When a shorted capacitor of (0001)-oriented wurtzite-type Al₀.₆₇Sc₀.₃₃N with (001)-oriented, RuO₂-terminated SrRuO₃ electrodes (8 cation planes thick, ordered alloy with zigzag chains of the rarer cation, cubic perovskite SrRuO3 strained to fit the film, single domain, planes counted from the interface that the polarization points away from) is calculated with r2SCAN+rVV10 (remark: not checked against measurements; the electrode is strained by up to 6.2%; an electrode reconstructed; an interface reacted), the local density of states at the Fermi energy in cation plane 7 is 0.0024 per eV per cation and the local density of states at the Fermi energy in cation plane 8 is 0.016 per eV per cation.